Calculated properties

When H–P bond cleavage in adsorbed PH, leaving H* and P*, on RuAl(100) with Al termination is calculated with r2SCAN+rVV10//rev-vdW-DF2 (remark: not checked against measurements), the reaction energy relative to isolated adsorbed species, without coadsorbate interactions is -0.57 eV.

When the elementary step CCHC* → CCC* + H* on the Si-terminated (210) surface of TiSi (cell with b < c < a) is calculated with RPBE//rev-vdW-DF2 (remark: not checked against measurements), the reaction energy relative to isolated adsorbed species, without coadsorbate interactions is 0.65 eV.

When the reaction CH2CHCCH* + O* → CHCHCCH* + OH* on Mo(110) is calculated with RPBE//rev-vdW-DF2 (remark: not checked against measurements), the reaction energy relative to isolated adsorbed species, without coadsorbate interactions is 0.82 eV.

We ran rev-vdW-DF2 on CH₃C* → CH₃* + C* on Co(0001) (remark: not checked against measurements) and found that its reaction energy relative to isolated adsorbed species, without coadsorbate interactions is 0.72 eV.

We ran optB88-vdW//r2SCAN+rVV10 on the reaction [C2F3O2]* + Hf(NMe2)4 → NMe2* + [C2F3O2]Hf(NMe2)3* (Hf(NMe2)4 = tetrakis(dimethylamido)hafnium) at a full inhibitor layer of CF3COOH (bound by CF3COOH → C2O2F3* + ½ H2; 6.3 per nm²), less one molecule per cell, on bare (0001) face of ruthenium (1.57 nm² supercell) (remark: not checked against measurements) and found that its reaction energy with the products still adsorbed, referenced to the separated reactants is -1.59 eV.

When the reaction O-HfCl3* + H2O → O-HfCl2(OH)* + HCl (co-reactant's ligand exchange; following O-H* + HfCl4 → O-HfCl3* + HCl; the grafted Hf is bonded to two O and one OH of the surface) on hydroxylated ZrO₂ (monoclinic) (001), 7.5 bridging OH/nm^2 (1.07 nm² surface cell) is calculated with ωB97M-V//r2SCAN+rVV10 (remark: not checked against measurements; other bonds change too), the energy of the separated products relative to the separated reactants is -0.06 eV, the energy change from separated reactants to products still adsorbed on the surface is -0.55 eV and the energy required to desorb the gaseous product is 0.48 eV.

We ran rev-vdW-DF2 on TaCl₅* + SiI₃* → TaCl₄* + SiClI₃* on TaSi₂(101̄2) (Si termination) (remark: this method puts whole depositions too far uphill) and found that its reaction energy relative to isolated adsorbed species, without coadsorbate interactions is 0.99 eV.

When the reaction SiOC(CH3)(CHC(CH3)(O))* → acac* + Si* on Ru/Si-terminated CsCl-type RuSi(110) (acac: acetylacetonate) is calculated with r2SCAN+rVV10//rev-vdW-DF2 (remark: not checked against measurements), the reaction energy relative to isolated adsorbed species, without coadsorbate interactions is 0.61 eV.

We ran RPBE//r2SCAN+rVV10 on the reaction aniline → NHPh* + H* (by N-H scission) on clean (010) surface of orthorhombic NiSi (Pnma, b < a and b < c) (1.13 nm² supercell) (remark: not checked against measurements; the slab has a lower form) and found that its reaction energy with the products still adsorbed, referenced to the separated reactants is 0.46 eV.

We ran r2SCAN on r2SCAN+rVV10 geometries on the reaction Si-O + NH3 → Si-NH2 + H-O of one molecule with one Si-O bond in SiO₂ (amorphous) (attack on the Si of an SiO4 unit at one 1.63 Å bond chosen for a low saddle point, leaving O shared by 2 Si with a bridging angle of 143°) (remark: the same calculation in r2SCAN+rVV10 missed its lab check on reaction energies; a learned potential made the glass) and found that its energy of reaction from the separated gas molecule and glass, negative when energetically favored is -0.15 eV.

When the reaction HfCl4 → HfCl3* + Cl* at a full inhibitor layer of (dimethylamino)trimethylsilane (bound by SiMe3(NMe2) → SiC3H9* + C2H6N*; 1.3 per nm²) on bare C54-phase TiSi₂(001) (1.57 nm² supercell) is calculated with r2SCAN+rVV10 (remark: not checked against measurements; the inhibitors move aside, over an unknown barrier; the slab has a lower form), the reaction energy with the products still adsorbed, referenced to the separated reactants is -2.54 eV.

We ran RPBE//r2SCAN+rVV10 on the reaction MoCl4* → MoCl3* + Cl* (further dissociation; following MoCl5 → MoCl4* + Cl*; the grafted Mo is bonded to four Al of the surface) on bare Al(111) (1.10 nm² cell) (remark: not checked against measurements; other bonds change too) and found that its energy change of the reaction is 0.37 eV.

We ran optB88-vdW//rev-vdW-DF2 on loss of one H atom from adsorbed CH₂NH to the surface, forming CHNH* and H*, on Si-terminated WSi₂(112) in the tetragonal phase (remark: not checked against measurements) and found that its reaction energy relative to isolated adsorbed species, without coadsorbate interactions is 0.25 eV.

When the elementary step Ta(CH₃)Br₄* + * → TaBr₄* + CH₃* on Al-terminated Al₃Ta(110) is calculated with optB88-vdW//rev-vdW-DF2 (remark: this method puts whole depositions too far uphill), the reaction energy relative to isolated adsorbed species, without coadsorbate interactions is -0.94 eV.

When the reaction Ti(N(CH3)2)2(NH)* → Ti(N(CH3)2)2N* + H* on N/Ti-terminated TiN(100) is calculated with RPBE//rev-vdW-DF2 (remark: this method puts whole depositions too far uphill), the reaction energy relative to isolated adsorbed species, without coadsorbate interactions is 0.57 eV.

When MoH₂(ad) → MoH(ad) + H(ad) on β-Mo₂N(001) (Mo/N-terminated) is calculated with optB88-vdW//rev-vdW-DF2 (remark: this method puts whole depositions too far uphill), the reaction energy relative to isolated adsorbed species, without coadsorbate interactions is 0.58 eV.